reaction W((CH3)3CN)2(N(CH3)2)2* → W((CH3)3CN)2(N(CH3)2)* + N(CH3)2* on Si-terminated tetragonal WSi2(112)
functional: rev-vdW-DF2
W–N distance in the transition state, breaking bond: 2.96 Å
imaginary frequency of the transition state (magnitude, rigid slab): 67 cm-1
total net Bader charge of the adsorbed species in the TS geometry: -0.78 e
ZPE(TS) − ZPE(reactant state): -0.05 eV